First-principles data

According to EAM (force field), the (100) surface of Fe2Ni5 [C2/m] (5.0 Å film) has an E_surf of 1.99 J/m².
According to PBEsol, the (11-20) face of HgZrS2 [R-3m] (5.4 Å thick film) has a computed VBM–CBM gap of 0.18 eV.
According to BEEF-vdW, a neutral cobalt monovacancy (VCo) in Al3Ni3PtCo [P4mm] (32-atom supercell) has a density of states N(E) averaged over approximately E_F ± 0.4 eV of 0.710 states/eV per atom.
According to r²SCAN+D3(BJ), sulfur at the selenium position (SSe) (3-fold site) in In3Se4 [R-3m] (site fraction 1/16) has a density of states N(E) averaged over approximately E_F ± 0.4 eV of 0.169 states/eV per atom.
At the BEEF-vdW level, AlCuZr [P-62m] (remark: doubtful: it includes the strain energy of another functional's geometry) shows a formation enthalpy of -0.41 eV atom⁻¹.
At the HSE06 level, the (111) face of Al2Y6N [Fm-3m] (11.0 Å thick film) shows a density of states N(E) averaged over approximately E_F ± 0.2 eV of 0.780 states/eV per atom.
At the r2SCAN level, the (010) face of Ir2Ta [Cmmm] (18.0 Å thick film) shows a WF of 5.07 eV.
At the rSCAN level, LiSnBr3 [R3c] shows a computed largest energy gap near the Fermi level of 3.365 eV and a computed HOMO-LUMO gap of 3.365 eV.